According to WC, Ga5 Sc1 Zn1 (space group P4/mmm, no. 123) (with the lattice vectors of YZnGa5) has a density of states within about 0.2 eV of the Fermi level of 0.357 states/eV per atom.
At the DFT-PBEsol level, B4 Hf1 Mo1 (space group Immm, no. 71) shows a density of states within about 0.2 eV of the Fermi level of 0.266 states/eV per atom, a shear modulus (Hill average) of 225.9 GPa, a Young's modulus (Hill average) of 537.8 GPa, a Drude plasma energy (mean over directions) of 6.361 eV, a resistivity times mean free path, ρλ (mean over directions) of 9.284 10⁻¹⁶ Ω m² and a Poisson's ratio (Hill average) of 0.190.
At the DFT-r2SCAN level, Al1 C1 Nb2 (space group R-3m, no. 166) ((0001) in-plane biaxial strain of +3%, no out-of-plane cell relaxation) shows a density of states within about 0.2 eV of the Fermi level of 0.528 states/eV per atom, a mean Fermi velocity of 4.351 10⁵ m/s, an energy relative to the unstrained cell of 31.10 meV/atom and a mean in-plane stress, positive in tension of 10.66 GPa.
According to DFT-PBEsol, In1 La2 Si1 (space group P4/mmm, no. 123) (with the lattice vectors of La2InGa) has a density of states within about 0.2 eV of the Fermi level of 0.964 states/eV per atom, a Drude plasma energy (mean over directions) of 3.721 eV, a Drude plasma energy (in the basal plane) of 3.896 eV, a Drude plasma energy (along c) of 3.343 eV, a resistivity times mean free path, ρλ (mean over directions) of 15.74 10⁻¹⁶ Ω m² and a resistivity times mean free path, ρλ (in the basal plane) of 14.11 10⁻¹⁶ Ω m².
At the HISS level, Ba1 Ga2 In2 Mg4 Sr1 (space group Amm2, no. 38) shows a density of states within about 0.2 eV of the Fermi level of 0.440 states/eV per atom.
At the DFT-PBEsol level, Co2 Mn1 Sn3 (space group Cmmm, no. 65) shows a density of states within about 0.2 eV of the Fermi level of 0.637 states/eV per atom, a spin polarisation near the Fermi level of -15.26 % and a largest spin moment on one atom of 2.590 μB.
According to r2SCAN-L, Sb1 Te1 Y2 (space group R-3m, no. 166) has a density of states within about 0.2 eV of the Fermi level of 0.417 states/eV per atom and a mean Fermi velocity of 6.343 10⁵ m/s.
At the SOGGA11 level, Pt1 Y3 Zn2 (space group P-3m1, no. 164) (with the lattice vectors of Sc3PtZn2) shows a density of states within about 0.2 eV of the Fermi level of 0.545 states/eV per atom.
At the MGGAC level, Hf1 S3 Se1 Ta1 (space group P3m1, no. 156) (with the lattice vectors of VHfS3Se) shows a density of states within about 0.2 eV of the Fermi level of 0.387 states/eV per atom.
According to DFT (LDA), Ru1 Si2 V5 (space group P-4m2, no. 115) has a density of states within about 0.2 eV of the Fermi level of 0.516 states/eV per atom.
At the DFT-HSE06 level, Cu2 Nb1 Si4 Zr1 (space group P4mm, no. 99) shows a density of states within about 0.2 eV of the Fermi level of 0.145 states/eV per atom.
At the DFT-PBEsol level, Si4 Ta1 Ti3 (space group Pmm2, no. 25) shows a density of states within about 0.2 eV of the Fermi level of 0.456 states/eV per atom, a shear modulus (Hill average) of 92.72 GPa, a Young's modulus (Hill average) of 232.8 GPa, a Poisson's ratio (Hill average) of 0.255, a longitudinal speed of sound in a polycrystal of 6.790 km/s and a transverse speed of sound in a polycrystal of 3.892 km/s.